Formula  System  Functional  Remark  Core-level Hf 4f7/2 binding-energy shift (relative to the substrate's own line) [eV]
hydroxylated ($\bar{1}$11) surface of monoclinic HfO$_{2}$ with 2.3 terminal and 2.3 bridging OH groups per nm²  surface Hf atom (bonded to 6 O, and to Cl of the adsorbate; 1.9 Å below the adsorbate-free surface's top heavy atom; one of 2 alike) beside intact adsorbed BCl3, 0.76 nm⁻² coverage  PBEsol ΔSCF on r2SCAN+rVV10 geometries  its lab check passed, but had no case like this; a bond of the surface opens; less sure for a transition metal in a compound  0.07